formula, symmetry, system, theory, result
PtHfS₄, -, 2D slab, PBEsol, mean distance to the nearest neighbour 2.434 Å; height between the outermost atoms 3.147 Å; lattice constant a 3.570 Å; lattice constant b 11.87 Å; mean distance from S to its 3 nearest neighbours 2.461 Å
AlLaGe, -, "(110)-oriented film, about 8 Å thick, with Sn for the outermost Al", PBEsol, mean distance to the nearest neighbour 2.696 Å; height between the outermost atoms 6.426 Å; distance from a replaced site to the nearest atom of the rest of the film 2.644 Å
NiCoFe, Imm2, "(010) surface, 3.5 Å film", PBEsol, mean distance to the nearest neighbour 2.381 Å; distance between the film's outermost nuclei 1.672 Å; shortest distance between two atoms 2.377 Å
TiZrN₂, P4/mmm, "(110) surface, 11.1 Å film", PBE, mean distance to the nearest neighbour 2.165 Å; distance between the film's outermost nuclei 9.037 Å; shortest distance between two atoms 2.051 Å
rhombohedral LaGaO3, R-3c, "(11-20) surface, 8.4 Å film", PBE, mean distance to the nearest neighbour 2.037 Å; distance between the film's outermost nuclei 7.543 Å; shortest distance between two atoms 1.900 Å
Hf₄CN, Cmmm, "(100) surface, 7.5 Å film", PBEsol, mean distance to the nearest neighbour 2.213 Å; distance between the film's outermost nuclei 6.449 Å; shortest distance between two atoms 2.171 Å
GaBNSb, P3m1, "(11-20) surface, 8.6 Å film", PBEsol, mean distance to the nearest neighbour 1.792 Å; distance between the film's outermost nuclei 7.851 Å; shortest distance between two atoms 1.396 Å
ZrAs₂, Pnma, "(010) surface, 5.5 Å film", LDA, mean distance to the nearest neighbour 2.672 Å; distance between the film's outermost nuclei 4.084 Å; shortest distance between two atoms 2.600 Å